At the hybrid DFT (HSE06) level, a Cl dopant on an O site paired with a N dopant on an O site in α-aluminum oxide (R-3c) (spin-1/2 center with charge +1 and roughly C1 symmetry) shows a total spin population on the Al atoms of 0.03 electrons, a total spin population on the Cl atoms of 0.05 electrons, a total spin population on the N atoms of 0.81 electrons and a total spin population on the O atoms of 0.10 electrons. At the hybrid DFT (HSE06) level, a K dopant on an Al site in wurtzite aluminum nitride (spin-3/2 defect with charge +1 in a roughly C_3v configuration) (remark: a state with opposed spins is lower; the ground state is unsure) shows a total spin population on the Al atoms of 0.01 electrons, a total spin population on the K atoms of 0.13 electrons and a total spin population on the N atoms of 2.86 electrons.